Calculated properties

N12 run on ordered BaAg2Sb0.5As1.5 (C222), lead-on-arsenic substitution (5-fold site), sublattice concentration 1/9 finished: density of states within about 0.4 eV of the Fermi level = 0.348 states/eV per atom
HSE06 run on Ni2BaGe (P6_3/mmc) (remark: doubtful: it includes the strain energy of another functional's geometry) finished: energy of formation = -0.38 eV per atom
EAM (force field) run on AgPt (R-3m), (10-11) face, slab thickness = 4.8 Å finished: surface energy = 1.63 J/m²
HSEsol run on Nb5Se4 (I4/m), (101) face, slab thickness = 6.4 Å finished: density of states within about 0.2 eV of the Fermi level = 0.333 states/eV per atom
PET-MAD-S 1.6 (machine-learned potential) run on AlTi2N (P6_3/mmc), bismuth-on-titanium substitution, sublattice concentration 1/16 finished: substitution energy = 5.32 eV
r2SCAN+D3(BJ) run on BaCdP2O7 (barium cadmium pyrophosphate) (P-1), fluorine-on-oxygen substitution (site 2 of 7), sublattice concentration 1/28 finished: net spin moment of the cell = 1 μB, largest spin moment on one atom = 0.124 μB
PET-OMat-S (machine-learned potential) run on AuAgCoY8 (Cm) finished: bulk modulus = 51 GPa
MACE-MPA-0 (machine-learned potential) run on TiSc2B6 (P6/mmm) finished: lowest optical phonon at the zone centre (negative if imaginary) = 226.6 cm⁻¹
r2SCAN run on VZnO3 (P-1), (001) face, slab thickness = 5.0 Å finished: net moment = 0.20 μB per atom
optPBE-vdW run on Mo8W2Ta (C2/m), (001) face, slab thickness = 17.8 Å finished: density of states within about 0.2 eV of the Fermi level = 0.667 states/eV per atom
HSE06 run on ordered BiSbS1.5Te1.5, atomically thin sheet finished: ionization potential = 5.40 eV
r2SCAN run on AlAgCo (I4mm) finished: density of states within about 0.2 eV of the Fermi level = 0.447 states/eV per atom, mean Fermi velocity = 4.683 10⁵ m/s